Relaxed structures from a DFT study of interstitial Mo in MgZnO2 (Pmc21)

They can include metastable forms and reference structures, such as a clean host or a free molecule. Learned potentials proposed many of the starting structures, and made any amorphous part.

A periodic cell (Mg16MoO32Zn16, charge +4, atomic moments summing to 1.8 μB), relaxed in r2SCAN with forces of up to 0.23 eV/Å left:
65
Lattice="-6.5291 5.614 5.1527 -6.5291 5.614 -5.1527 -6.5291 -5.614 5.1527" pbc="T T T"
Mg -6.427 4.947 -2.887
O -8.058 3.757 -2.518
O -9.806 6.549 -2.089
O -5.073 3.76 -1.947
Zn -6.766 2.951 -1.32
Mg -9.82 6.659 -0.134
Zn -11.553 3.729 -0.041
Zn -11.349 9.318 -0.016
Mg -9.886 0.908 0.056
Mg -3.286 1.117 0.12
Mg -6.563 0.804 0.17
Zn -4.823 3.812 0.172
O -9.75 4.7 0.336
O -13.034 10.406 0.275
O -11.443 1.915 0.624
O -5.024 1.925 0.564
O -11.443 7.463 0.585
O -8.216 1.873 0.676
Mo -8.239 3.816 0.75
O -13.042 4.744 0.663
O -6.551 4.755 0.826
Zn -14.895 7.258 2.361
Mg -3.288 -0.924 2.496
Zn -11.315 7.398 2.503
Mg -9.851 -0.992 2.647
Mg -6.562 -1.029 2.641
Zn -4.926 1.879 2.569
Zn -14.678 1.954 2.635
Zn -11.472 1.973 2.6
Mg -16.32 4.647 2.622
Mg -13.063 4.708 2.628
Zn -8.21 1.671 2.817
O -8.175 3.722 2.756
Mg -6.462 4.755 2.985
O -6.514 0.879 3.144
O -8.22 -1.844 3.243
O -4.863 -1.842 3.16
O -9.906 0.899 3.169
O -13.067 0.974 3.227
O -4.862 3.717 3.175
O -14.681 3.819 3.228
O -11.465 3.804 3.241
O -16.378 6.513 3.248
O -9.785 6.603 3.295
O -13.13 6.665 3.28
Mg -9.794 4.688 3.392
Mg -6.574 -4.461 5.097
Mg -9.88 0.942 5.112
Mg -6.503 0.932 5.106
Zn -8.153 -1.808 5.211
Mg -13.087 1.02 5.192
Zn -14.751 3.727 5.194
Zn -11.547 3.674 5.227
O -9.796 4.72 5.533
O -8.185 1.809 5.581
Zn -8.107 3.722 5.601
O -14.757 1.839 5.742
O -8.169 -3.668 5.82
O -9.789 -0.868 5.808
O -11.435 1.841 5.783
O -13.115 4.607 5.846
O -16.363 4.682 5.844
Zn -14.734 1.922 7.71
Zn -11.441 1.89 7.745
O -13.099 1.048 8.325

A periodic cell (Mg16MoO32Zn16, charge +2, atomic moments summing to 1.8 μB), relaxed in r2SCAN with forces of up to 0.27 eV/Å left:
65
Lattice="-6.5291 5.614 5.1527 -6.5291 5.614 -5.1527 -6.5291 -5.614 5.1527" pbc="T T T"
Mg -6.435 4.929 -3.007
O -8.05 3.751 -2.893
O -5.106 3.788 -2.005
O -9.771 6.469 -1.966
Zn -7.057 3.172 -1.335
Mg -3.277 1.081 0.041
Zn -11.41 3.78 0.015
Mg -13.016 6.515 -0.018
Mg -9.792 6.538 -0.003
Zn -11.321 9.282 -0.006
Mg -9.831 0.918 0.054
Mg -6.56 0.904 0.119
Zn -4.959 3.757 0.115
O -12.965 10.452 0.184
O -11.397 1.926 0.618
O -4.95 1.878 0.628
O -13.038 4.691 0.646
O -11.425 7.433 0.608
Mo -8.093 3.72 0.813
O -9.752 4.696 0.842
O -8.214 1.777 0.888
O -6.496 4.8 1.04
Zn -14.877 7.321 2.286
Mg -3.25 -0.933 2.396
Mg -9.856 -0.99 2.64
Mg -6.528 -1.003 2.627
Zn -4.873 1.834 2.613
Zn -11.464 1.955 2.6
Mg -13.109 4.716 2.613
Zn -11.425 7.473 2.559
Zn -14.708 1.912 2.658
Zn -8.202 1.712 2.954
Mg -9.865 4.737 3.006
O -8.172 3.733 3.144
Mg -6.453 4.77 3.114
O -8.2 -1.826 3.225
O -4.809 -1.812 3.191
O -13.069 0.933 3.197
O -9.931 0.876 3.192
O -6.479 0.865 3.195
O -4.84 3.686 3.197
O -14.713 3.798 3.2
O -11.523 3.795 3.21
O -16.347 6.517 3.216
O -13.169 6.667 3.227
O -9.815 6.662 3.234
Mg -6.539 -4.413 5.103
Mg -9.92 0.899 5.121
Zn -8.18 -1.825 5.199
Mg -13.079 0.956 5.188
Zn -14.728 3.734 5.179
Zn -11.54 3.716 5.182
Zn -8.161 3.735 5.292
O -8.205 1.737 5.5
O -9.876 4.755 5.507
O -14.722 1.846 5.728
O -8.177 -3.693 5.826
O -9.86 -0.934 5.764
O -11.454 1.865 5.774
O -16.34 4.679 5.833
O -13.118 4.669 5.818
Mg -9.817 -0.975 7.735
Zn -14.719 1.932 7.699
Zn -11.416 1.923 7.744
O -13.076 1.108 8.34

A periodic cell (Mg16MoO32Zn16, charge +6), relaxed in r2SCAN with forces of up to 0.34 eV/Å left:
65
Lattice="-6.5291 5.614 5.1527 -6.5291 5.614 -5.1527 -6.5291 -5.614 5.1527" pbc="T T T"
Zn -8.231 6.964 -2.986
Mg -9.783 4.603 -2.495
Mg -6.479 4.734 -2.518
O -4.9 3.754 -1.881
O -9.749 6.542 -1.899
O -8.035 3.698 -1.804
Mg -6.498 2.496 -0.452
Mg -3.404 0.924 -0.086
Zn -11.648 9.326 -0.097
Zn -11.6 3.752 -0.017
Zn -4.494 3.835 0.119
Zn -8.313 4.266 0.051
Mg -9.982 6.493 0.082
Mg -10.065 1.298 0.238
O -4.887 1.991 0.54
O -8.06 1.599 0.554
O -6.471 4.403 0.557
O -13.111 4.803 0.591
O -11.495 7.558 0.643
O -11.737 1.957 0.724
O -9.993 4.629 0.691
O -13.047 10.395 0.67
Zn -4.892 1.826 2.498
Mg -12.924 4.766 2.486
Zn -14.884 7.558 2.49
Zn -11.135 7.636 2.504
Mg -9.756 -0.941 2.592
Mg -6.509 4.516 2.562
Mg -16.359 4.782 2.643
Mg -6.516 -0.97 2.747
Zn -8.119 1.834 2.686
Zn -11.575 1.939 2.69
Mg -9.818 4.587 2.65
O -9.859 0.962 3.044
O -9.807 6.476 3.129
O -8.176 -1.895 3.163
O -4.879 -1.913 3.185
O -6.498 0.924 3.194
O -8.162 3.702 3.168
O -4.821 3.719 3.176
O -11.489 3.792 3.306
O -13.234 1.032 3.375
O -14.601 4.181 3.468
O -13.37 6.454 3.542
O -16.261 6.568 3.472
Zn -14.499 2.534 4.33
Mo -14.35 5.487 4.945
Mg -6.597 -4.669 4.978
Zn -8.134 -1.844 5.145
Mg -9.742 1.041 5.056
Mg -6.58 1.036 5.143
Zn -11.256 3.687 5.228
Zn -8.154 3.83 5.161
Mg -12.92 0.756 5.436
O -8.248 -3.763 5.552
O -15.941 4.947 5.708
O -14.723 1.481 5.805
O -11.362 1.841 5.785
O -8.172 1.961 5.757
O -13.091 4.681 5.842
O -9.612 -0.733 5.867
O -9.758 4.746 5.854
Zn -14.67 1.847 7.757
Zn -11.389 1.839 7.764
O -13.015 0.817 8.166

A periodic cell (Mg16MoO32Zn16, charge +3, atomic moments summing to 0.9 μB), relaxed in r2SCAN with forces of up to 0.33 eV/Å left:
65
Lattice="-6.5291 5.614 5.1527 -6.5291 5.614 -5.1527 -6.5291 -5.614 5.1527" pbc="T T T"
Mg -6.425 4.924 -2.929
O -8.055 3.75 -2.726
O -9.786 6.53 -2.067
O -5.093 3.758 -1.964
Zn -6.917 3.074 -1.276
Zn -11.526 3.733 -0.066
Mg -9.798 6.627 -0.114
Mg -13.018 6.526 -0.026
Zn -11.335 9.289 -0.004
Mg -9.879 0.911 0.064
Mg -3.284 1.112 0.088
Mg -6.601 0.902 0.165
Zn -4.93 3.794 0.183
O -13.005 10.418 0.233
O -9.671 4.645 0.253
O -11.439 1.925 0.622
O -4.984 1.895 0.609
O -11.423 7.434 0.603
O -13.035 4.715 0.663
Mo -8.179 3.774 0.771
O -8.286 1.812 0.855
O -6.544 4.836 0.981
Zn -14.873 7.297 2.337
Mg -3.264 -0.926 2.454
Mg -6.559 -1.015 2.613
Zn -14.682 1.947 2.636
Zn -4.913 1.863 2.591
Zn -11.464 1.965 2.602
Mg -16.317 4.645 2.61
Mg -13.059 4.726 2.634
Zn -11.37 7.431 2.55
Mg -9.867 -1.002 2.659
Zn -8.218 1.65 2.907
O -8.109 3.686 2.86
Mg -6.438 4.775 3.048
O -4.853 -1.827 3.13
O -8.214 -1.838 3.233
O -9.943 0.869 3.207
O -6.491 0.857 3.181
O -13.069 0.953 3.21
O -4.837 3.706 3.196
O -14.676 3.818 3.218
O -11.455 3.807 3.215
O -16.36 6.521 3.236
O -9.791 6.599 3.257
O -13.15 6.684 3.26
Mg -9.766 4.676 3.362
Mg -6.569 -4.446 5.111
Mg -9.911 0.915 5.135
Zn -8.173 -1.804 5.205
Mg -13.089 1.002 5.189
Zn -11.558 3.708 5.207
Zn -14.75 3.751 5.189
O -8.196 1.766 5.535
Zn -8.099 3.703 5.5
O -9.803 4.725 5.481
O -14.745 1.862 5.732
O -8.175 -3.668 5.817
O -9.838 -0.907 5.797
O -11.452 1.869 5.776
O -13.121 4.668 5.812
O -16.366 4.681 5.851
Zn -14.729 1.92 7.703
Zn -11.433 1.897 7.74
O -13.088 1.088 8.35

A periodic cell (Mg16MoO32Zn16, charge +3, atomic moments summing to 2.8 μB), relaxed in r2SCAN with forces of up to 0.22 eV/Å left:
65
Lattice="-6.5291 5.614 5.1527 -6.5291 5.614 -5.1527 -6.5291 -5.614 5.1527" pbc="T T T"
Mg -6.521 4.559 -2.708
O -9.778 6.444 -2.204
O -8.158 3.73 -2.042
O -4.887 3.752 -1.986
Mg -9.893 6.584 -0.265
Zn -8.158 3.659 -0.112
Mg -9.764 0.94 -0.017
Mg -6.554 0.938 -0.017
Zn -11.425 3.758 -0.01
Zn -4.891 3.756 -0.011
Mg -13.044 6.611 0.012
Mg -13.002 0.922 0.082
Mg -3.316 0.921 0.078
Zn -11.283 9.301 0.081
O -13.01 10.239 0.449
O -11.384 1.887 0.528
O -4.933 1.884 0.525
O -8.159 1.877 0.583
O -12.987 4.744 0.639
O -11.384 7.436 0.607
O -9.709 4.79 0.727
O -6.604 4.788 0.725
Mo -8.152 5.78 1.774
Mg -3.267 -1.057 2.444
Zn -11.424 1.823 2.496
Zn -4.891 1.824 2.493
Zn -14.689 1.864 2.497
Zn -8.156 1.891 2.547
Mg -9.806 -0.867 2.603
Mg -6.51 -0.867 2.602
Mg -16.27 4.661 2.599
Mg -13.107 4.659 2.6
Zn -14.687 7.439 2.561
Zn -11.422 7.476 2.571
Mg -10.057 4.483 2.867
Mg -6.265 4.488 2.865
O -13.069 0.832 2.95
O -8.16 3.929 3.049
O -4.901 -1.861 3.168
O -9.789 1.011 3.192
O -6.525 1.011 3.19
O -4.683 3.61 3.249
O -14.689 3.691 3.162
O -16.337 6.529 3.174
O -13.04 6.527 3.174
O -9.708 6.473 3.159
O -8.158 -1.625 3.292
O -11.637 3.607 3.252
Zn -8.159 -3.458 3.4
Mg -12.954 0.969 4.89
Zn -8.155 3.716 5.119
Mg -9.801 0.999 5.166
Zn -14.686 3.689 5.177
Zn -11.557 3.688 5.235
Zn -8.158 -1.656 5.314
O -8.16 -3.7 5.544
O -14.688 1.698 5.546
O -9.829 4.624 5.602
O -8.157 1.878 5.727
O -9.858 -0.87 5.791
O -11.462 1.823 5.76
O -16.26 4.702 5.798
O -13.112 4.701 5.797
Zn -11.427 1.864 7.723
O -13.138 0.863 8.316

A periodic cell (Mg16MoO32Zn16, charge +5, atomic moments summing to 0.9 μB), relaxed in r2SCAN with forces of up to 0.39 eV/Å left:
65
Lattice="-6.5291 5.614 5.1527 -6.5291 5.614 -5.1527 -6.5291 -5.614 5.1527" pbc="T T T"
Zn -8.237 7.011 -2.906
Mg -9.793 4.604 -2.527
Mg -6.483 4.715 -2.537
O -4.897 3.754 -1.887
O -9.79 6.518 -1.908
O -8.069 3.724 -1.84
Mg -6.498 2.427 -0.386
Mg -3.381 0.926 -0.061
Zn -11.581 3.746 -0.015
Zn -8.35 4.135 0.048
Zn -11.394 9.429 -0.037
Zn -4.513 3.839 0.096
Mg -9.962 6.487 0.074
Mg -10.08 1.216 0.187
O -8.146 1.66 0.537
O -4.863 1.988 0.562
O -6.498 4.374 0.569
O -13.091 4.83 0.558
O -11.456 7.584 0.634
O -11.715 1.955 0.718
O -9.991 4.64 0.707
O -12.988 10.377 0.65
Zn -4.907 1.854 2.522
Mg -12.933 4.784 2.467
Zn -14.861 7.552 2.503
Zn -11.192 7.606 2.52
Mg -9.759 -0.93 2.552
Zn -8.155 1.844 2.624
Mg -6.509 4.52 2.589
Mg -16.357 4.775 2.638
Zn -11.554 1.921 2.687
Mg -9.823 4.599 2.665
Mg -6.527 -0.952 2.769
O -9.861 0.953 3.095
O -9.812 6.489 3.15
O -8.186 -1.887 3.175
O -4.888 -1.905 3.18
O -6.525 0.947 3.178
O -8.172 3.707 3.168
O -4.822 3.731 3.18
O -11.499 3.789 3.291
O -13.216 1.011 3.367
O -14.602 4.16 3.402
O -16.295 6.581 3.406
O -13.323 6.492 3.499
Zn -14.496 2.639 4.429
Mo -14.306 5.467 4.938
Mg -6.601 -4.671 5.014
Mg -9.737 1.035 5.079
Mg -6.553 1.088 5.127
Zn -8.128 -1.834 5.157
Zn -11.254 3.668 5.215
Zn -8.091 3.822 5.158
Mg -12.943 0.718 5.386
O -8.238 -3.753 5.608
O -16.089 4.898 5.673
O -14.713 1.496 5.812
O -11.392 1.82 5.774
O -8.165 1.96 5.762
O -9.743 4.721 5.819
O -9.621 -0.748 5.864
O -13.087 4.646 5.869
Zn -11.413 1.844 7.754
Zn -14.678 1.855 7.771
O -13.036 0.825 8.2

A periodic cell (Mg16MoO32Zn16, charge +5, atomic moments summing to 0.9 μB), relaxed in r2SCAN with forces of up to 0.44 eV/Å left:
65
Lattice="-6.5291 5.614 5.1527 -6.5291 5.614 -5.1527 -6.5291 -5.614 5.1527" pbc="T T T"
Mg -6.549 4.566 -2.479
O -8.229 3.677 -2.043
O -9.842 6.423 -2.021
O -4.891 3.732 -1.881
Mg -6.592 1.004 -0.098
Zn -11.2 3.637 -0.142
Zn -8.205 3.783 -0.056
Mg -9.718 6.539 -0.055
Mg -12.899 0.722 -0.013
Mg -9.773 0.975 -0.016
Zn -5.095 3.61 0.044
Zn -11.333 9.277 -0.04
Mg -3.304 0.832 0.06
Mg -12.855 6.734 0.16
O -4.932 1.771 0.614
O -11.442 1.872 0.6
O -8.183 1.919 0.568
O -9.836 4.699 0.627
O -6.6 4.67 0.643
O -13.515 4.85 0.565
O -11.229 7.488 0.688
O -12.915 10.166 0.714
Mg -3.336 -1.055 2.521
Mg -9.937 -0.983 2.454
Zn -11.748 1.902 2.491
Zn -7.992 1.902 2.454
Mg -6.567 -0.867 2.611
Zn -14.742 1.759 2.623
Zn -4.916 1.797 2.593
Mg -13.126 4.636 2.595
Mg -6.607 4.564 2.596
Mg -9.871 4.668 2.578
Zn -14.766 7.419 2.594
Zn -11.362 7.489 2.655
Mg -16.384 4.609 2.767
O -5.02 -1.917 3.14
O -14.716 3.658 3.141
O -13.065 6.527 3.067
O -13.099 0.824 3.217
O -4.975 3.669 3.162
O -16.366 6.508 3.188
O -8.326 3.641 3.317
O -11.438 3.661 3.251
O -9.774 6.5 3.256
O -9.645 0.847 3.385
O -6.596 0.926 3.379
O -8.281 -1.481 3.489
Mg -9.919 2.502 4.545
Mo -8.757 -0.085 4.887
Zn -7.602 -2.502 5.025
Zn -14.751 3.701 5.131
Mg -12.991 0.922 5.172
Zn -11.797 3.866 5.29
Zn -8.028 3.981 5.252
O -8.275 1.698 5.61
O -11.444 1.99 5.67
O -9.863 4.468 5.672
O -16.334 4.729 5.699
O -8.065 -4.092 5.777
O -14.64 1.855 5.76
O -13.286 4.836 5.833
O -9.936 -0.887 5.871
Zn -14.698 1.556 7.641
Zn -11.423 1.789 7.615
O -13.052 0.853 8.345

A periodic cell (Mg16MoO32Zn16, charge +5, atomic moments summing to 0.9 μB), relaxed in r2SCAN with forces of up to 0.32 eV/Å left:
65
Lattice="-6.5291 5.614 5.1527 -6.5291 5.614 -5.1527 -6.5291 -5.614 5.1527" pbc="T T T"
Mg -6.634 4.699 -2.702
O -4.987 3.735 -2.218
O -8.204 3.744 -2.065
O -9.823 6.625 -2
Zn -5.302 3.438 -0.38
Zn -8.47 3.64 -0.178
Mg -6.556 0.868 -0.074
Mg -3.3 0.982 -0.024
Mg -9.797 6.583 -0.035
Zn -11.45 3.926 0.058
O -11.491 1.955 0.4
Zn -11.513 9.292 0.39
O -8.123 1.886 0.464
O -4.968 1.851 0.529
O -11.437 7.436 0.547
O -13.079 10.344 0.473
Mg -9.831 1.01 0.628
O -13.109 4.746 0.621
O -9.773 4.733 0.637
O -6.179 4.868 0.702
Zn -11.628 1.95 2.425
Zn -7.98 1.94 2.414
Zn -14.697 7.477 2.449
Mg -3.277 -0.849 2.528
Zn -14.756 1.942 2.525
Zn -4.872 1.923 2.496
Zn -11.446 7.341 2.521
Mg -9.786 -1.035 2.561
Mg -6.508 -0.865 2.611
Mg -13.077 4.65 2.584
Mg -9.838 4.663 2.603
O -9.815 0.956 2.686
Mg -6.684 4.634 2.733
O -4.755 4.049 2.75
O -16.481 6.41 2.85
O -8.13 -1.86 3.104
O -13.117 0.915 3.068
O -13.126 6.531 3.129
O -4.867 -1.702 3.221
O -6.486 1.021 3.159
O -11.438 3.697 3.219
O -8.26 3.683 3.187
O -9.809 6.533 3.177
O -14.585 3.704 3.325
Mg -16.185 4.621 3.653
Mg -9.678 1.458 4.55
Zn -8.014 -1.914 5.05
Mg -13.133 1.012 4.997
Mg -6.609 -4.624 5.127
Mg -6.56 0.982 5.124
Zn -11.419 3.79 5.193
Zn -8.205 3.8 5.179
O -9.786 -0.691 5.315
Zn -14.486 3.613 5.33
O -8.188 1.908 5.648
O -16.325 4.653 5.614
O -8.217 -3.699 5.706
O -11.337 1.648 5.685
O -9.815 4.722 5.733
O -14.692 1.782 5.774
O -13.002 4.692 5.82
Mo -10.92 -0.13 6.519
Zn -14.71 1.836 7.734
O -13.007 0.908 8.285
Zn -11.477 2.071 8.282

A periodic cell (Mg16MoO32Zn16, charge +6), relaxed in r2SCAN with forces of up to 0.30 eV/Å left:
65
Lattice="-6.5291 5.614 5.1527 -6.5291 5.614 -5.1527 -6.5291 -5.614 5.1527" pbc="T T T"
Mg -6.564 4.77 -2.474
O -4.96 3.743 -1.993
O -9.803 6.63 -1.967
O -8.221 3.916 -1.909
Zn -11.1 3.627 -0.155
Mg -13.008 0.902 -0.025
Mg -6.497 0.996 -0.007
Mg -3.277 1.001 0.03
Zn -5.087 3.687 -0.048
Mg -9.79 6.592 -0.004
Zn -8.153 3.91 0.088
Zn -11.655 9.22 0.247
O -11.45 1.896 0.513
O -8.106 1.969 0.477
O -4.893 1.906 0.605
O -6.504 4.762 0.648
Mg -9.752 1.019 0.714
O -9.826 4.743 0.655
O -11.422 7.394 0.683
O -13.099 10.35 0.736
O -13.494 4.841 0.753
Mg -6.449 -0.891 2.494
Zn -14.749 1.873 2.522
Zn -11.623 1.928 2.458
Zn -7.936 1.956 2.465
Mg -9.847 -1.002 2.639
Mg -3.292 -0.845 2.579
Zn -4.873 1.952 2.573
Mg -9.785 4.665 2.61
Mg -6.521 4.657 2.604
Zn -11.401 7.446 2.635
O -14.887 4.048 2.718
O -9.774 0.98 2.759
Mg -12.924 4.593 2.815
O -16.166 6.337 2.798
O -8.107 -1.872 2.937
Zn -14.556 7.733 3.015
O -4.891 -1.871 3.123
O -13.138 6.491 3.145
O -6.489 0.913 3.156
O -13.128 1.04 3.203
O -11.33 3.667 3.245
O -9.796 6.518 3.237
O -8.181 3.705 3.258
O -5.037 3.707 3.389
Mg -16.484 4.588 3.737
Mg -9.88 1.651 4.56
Zn -7.816 -2.215 4.759
Mg -6.421 0.978 5.064
Zn -8.164 4.063 5.147
Mg -13.028 1 5.162
Zn -11.432 3.827 5.232
O -9.81 -0.77 5.406
O -8.108 -3.776 5.714
O -14.684 1.823 5.747
O -11.386 1.922 5.691
Zn -14.649 3.683 5.705
O -16.352 4.668 5.675
O -13.081 4.743 5.663
O -8.255 1.531 5.785
O -9.813 4.737 5.786
Mo -8.685 -0.137 6.578
Zn -11.49 1.888 7.625
Zn -14.697 1.693 7.71
O -13.006 0.916 8.334

A periodic cell (Mg16MoO32Zn16, charge +5, atomic moments summing to 0.9 μB), relaxed in r2SCAN with forces of up to 0.37 eV/Å left:
65
Lattice="-6.5291 5.614 5.1527 -6.5291 5.614 -5.1527 -6.5291 -5.614 5.1527" pbc="T T T"
O -7.428 5.247 -4.252
Mg -6.583 4.775 -2.494
O -9.629 6.463 -2.351
O -4.919 3.828 -2.029
O -8.054 3.665 -1.917
Mg -9.749 4.527 -1.735
Zn -10.966 9.244 -0.173
Zn -4.748 3.679 -0.062
Mg -9.781 1.012 0.028
Zn -7.929 3.646 0.03
Zn -11.55 3.684 0.073
Mg -6.559 1.02 0.212
O -9.728 4.619 0.32
O -11.436 7.525 0.444
O -4.551 1.615 0.511
O -13.058 4.758 0.617
Mg -9.777 6.546 0.627
O -11.433 1.85 0.688
O -8.177 1.866 0.693
O -6.365 4.541 0.666
Mo -2.672 0.727 0.917
Mg -9.638 4.386 2.314
Zn -11.602 7.722 2.37
Mg -6.444 -1.007 2.538
Mg -9.794 -0.878 2.617
Zn -4.904 1.881 2.59
Mg -6.447 4.61 2.608
Mg -13.11 4.667 2.558
O -9.835 6.419 2.644
Zn -14.612 7.438 2.635
Zn -8.139 1.811 2.653
Zn -11.39 1.878 2.663
O -8.139 -1.847 3.052
O -6.449 0.879 3.077
O -4.795 3.717 3.123
O -4.915 -1.926 3.248
O -8.06 3.705 3.193
O -11.367 3.904 3.182
O -16.235 6.517 3.224
O -9.766 0.969 3.261
O -14.694 3.82 3.272
O -12.837 6.515 3.345
O -12.941 0.949 3.392
Zn -14.533 1.955 3.428
Mg -11.065 5.805 4.035
Zn -8.125 -1.626 4.991
Mg -6.501 0.959 5.05
Mg -6.456 -4.578 5.068
Zn -8.13 3.639 5.128
Mg -9.721 0.957 5.213
Zn -11.562 3.479 5.157
Zn -14.618 3.898 5.293
O -8.186 -3.567 5.434
Mg -12.935 0.825 5.365
O -9.921 4.779 5.39
O -14.625 1.889 5.604
O -9.747 -0.93 5.726
O -12.911 4.733 5.723
O -8.065 1.857 5.799
O -16.294 4.773 5.816
O -11.336 1.784 5.851
Mg -9.73 -0.92 7.676
Zn -11.326 1.841 7.805
Zn -14.659 1.872 7.78
O -13.03 0.886 8.284

A periodic cell (Mg40MoO80Zn40, charge +4, atomic moments summing to 1.8 μB), relaxed in r2SCAN:
161
Lattice="13.0582 0 0 6.5291 5.614 -10.3053 6.5291 11.228 5.1527" pbc="T T T"
Mg 9.791 4.65 -7.777
Mg 6.562 4.663 -7.815
Mg 16.296 4.676 -7.783
Zn 8.168 7.486 -7.759
Zn 17.946 7.486 -7.773
Mg 16.311 10.242 -7.752
Mg 19.569 10.258 -7.761
Mg 13.041 4.675 -7.721
Zn 11.424 7.468 -7.743
Zn 14.68 7.472 -7.736
Mg 9.779 10.221 -7.735
Mg 13.054 10.131 -7.633
O 6.522 6.519 -7.211
O 9.782 6.513 -7.183
O 16.331 6.526 -7.179
O 17.945 9.358 -7.165
O 21.193 9.361 -7.159
O 13.061 12.087 -7.193
O 16.295 12.121 -7.151
O 19.557 12.128 -7.162
O 13.052 6.541 -7.118
O 11.381 9.332 -7.085
O 14.726 9.333 -7.086
O 22.803 12.105 -7.116
Mg 6.52 6.572 -5.259
Zn 4.916 3.786 -5.249
Zn 8.153 3.781 -5.208
Zn 11.421 3.774 -5.157
Zn 14.696 3.782 -5.17
Mg 9.82 6.545 -5.242
Mg 13.054 6.57 -5.157
Mg 16.309 6.564 -5.227
Zn 8.152 9.388 -5.206
Zn 17.95 9.361 -5.214
Mg 13.082 12.114 -5.166
Mg 16.336 12.136 -5.157
Mg 19.567 12.193 -5.204
Zn 14.735 14.925 -5.181
Zn 11.406 9.324 -5.111
Zn 14.73 9.33 -5.11
Mg 22.805 12.128 -5.132
Zn 21.152 14.938 -5.143
Zn 17.959 14.96 -5.143
Zn 24.471 14.937 -4.877
O 8.157 7.473 -4.663
O 11.426 13.042 -4.666
O 13.057 15.912 -4.706
O 22.847 15.91 -4.661
O 6.525 4.739 -4.591
O 9.775 4.708 -4.564
O 13.059 4.698 -4.554
O 16.352 4.71 -4.598
O 14.704 7.447 -4.558
O 17.961 7.477 -4.595
O 13.066 10.267 -4.558
O 19.57 10.315 -4.578
O 14.691 13.054 -4.619
O 17.945 13.071 -4.577
O 21.199 13.065 -4.57
O 16.308 15.91 -4.602
O 11.407 7.446 -4.544
O 9.765 10.274 -4.503
O 16.367 10.278 -4.479
O 19.575 15.917 -4.542
Zn 8.42 7.414 -2.81
Zn 17.811 7.33 -2.707
Mg 19.594 10.456 -2.673
Zn 4.915 1.897 -2.604
Zn 8.128 1.908 -2.593
Zn 11.416 1.918 -2.575
Zn 14.711 1.907 -2.578
Mg 6.522 4.644 -2.628
Mg 9.795 4.644 -2.595
Mg 16.311 4.622 -2.628
Mg 13.056 4.668 -2.579
Zn 11.472 7.481 -2.574
Zn 14.652 7.459 -2.597
Mg 9.813 10.283 -2.551
Mg 13.077 10.25 -2.591
Zn 11.436 13.052 -2.587
Zn 14.703 13.071 -2.616
Zn 17.936 13.135 -2.601
Zn 21.229 13.141 -2.587
Mg 16.365 10.248 -2.524
O 11.433 14.975 -2.14
O 14.688 14.958 -2.052
O 4.899 3.782 -2.002
O 8.145 3.787 -1.996
O 11.421 3.78 -1.993
O 14.688 3.775 -1.995
O 9.82 6.521 -1.952
O 16.285 6.498 -1.967
O 14.727 9.345 -1.981
O 8.113 9.364 -1.965
O 11.429 9.364 -1.974
O 13.066 12.127 -2.013
O 16.34 12.121 -1.977
O 9.787 12.15 -1.987
O 19.586 12.214 -1.951
O 17.938 14.989 -1.991
O 21.219 15.004 -2.011
O 6.479 6.524 -1.879
O 13.058 6.534 -1.943
O 18.094 9.344 -1.725
Zn 6.691 8.305 -1.222
Mg 6.52 0.943 -0.006
Mg 3.253 0.959 -0.002
Mg 9.788 0.989 -0.009
Mg 13.052 1.017 -0.009
Zn 4.851 3.655 -0.029
Zn 8.17 3.681 -0.018
Zn 14.674 3.748 -0.012
Zn 11.405 3.773 -0.011
Mg 16.235 6.489 -0.023
Mg 9.748 6.573 0.002
Mg 13.014 6.566 0.022
Zn 14.566 9.311 -0.036
Zn 11.474 9.363 0.006
Mg 13.061 12.216 -0.03
Mg 9.828 12.272 -0.011
Mg 16.295 12.298 -0.033
Mg 19.604 12.309 -0.005
Mg 6.478 6.269 0.202
Zn 8.368 9.445 0.238
O 7.982 7.535 0.463
Mo 17.929 9.382 0.507
O 11.458 13.155 0.549
O 4.886 1.816 0.59
O 8.154 1.828 0.591
O 1.631 1.873 0.57
O 11.412 1.885 0.557
O 3.276 4.675 0.61
O 9.745 4.716 0.59
O 13.045 4.701 0.587
O 11.366 7.497 0.586
O 14.684 7.48 0.589
O 17.944 7.46 0.552
O 13.073 10.348 0.607
O 16.3 10.342 0.605
O 19.6 10.337 0.647
O 9.893 10.41 0.649
O 14.672 13.132 0.569
O 17.944 13.092 0.589
O 21.244 13.12 0.585
O 6.505 4.483 0.711
Zn 8.164 7.457 2.626
Zn 11.403 7.484 2.579
Zn 14.648 7.467 2.581
O 17.934 9.346 2.624
Mg 9.859 10.327 2.643
Mg 13.041 10.289 2.585
Mg 16.222 10.337 2.73
Zn 4.859 7.363 2.793
Mg 6.58 10.341 2.758
O 8.197 9.352 3.076
O 14.653 9.339 3.165
O 11.44 9.351 3.171
O 9.807 12.192 3.178
O 13.055 12.158 3.169
O 16.307 12.198 3.169
O 19.584 12.204 3.172
